Computed values

[DFT (PBEsol)] ordered Mg0.75Cd0.25IrRhAl in P-43m, cubic: formation energy from the elements = -0.64 eV per atom